First-principles data

formula, symmetry, system, functional, result, expt.
orthorhombic Ag₂ZnGeSe₄, Pmn2₁, -, PET-OMAD-S (machine-learned potential), V/N 24 Å^3/atom, -
langasite-type La₃Ga₅SnO₁₄, -, "-3% biaxial strain in the (0001) plane, other dimensions held", HSE06, computed Eg (direct) 5.573 eV; strain energy per atom 24.17 meV atom⁻¹; direction-averaged in-plane stress σip (positive for tension) -10.00 GPa, "unstrained La3Ga5SnO14 (langasite family, P321): band gap 4.6 eV"